thermal-mode ALD W on W(110) (precursor: W(C6H6)2, co-reactant: (CH3)2NNH2), doses: 10 Pa for 2 s then 100 Pa for 10 s, with 5 s purges | a mean-field microkinetic model on RPBE//rev-vdW-DF2 (worse than guessing on published processes) (remark: this model missed its lab check; the model has no sink for the precursor's carbon, so any that stays limits growth; no growth of W, with solid WC favoured; that may be false, as this functional puts deposition too far uphill) | net W growth per cycle (100 °C) 0.00 atoms/nm² | net W growth per cycle (200 °C) 0.00 atoms/nm² | net W growth per cycle (300 °C) 0.00 atoms/nm² | net W growth per cycle (400 °C) 0.00 atoms/nm²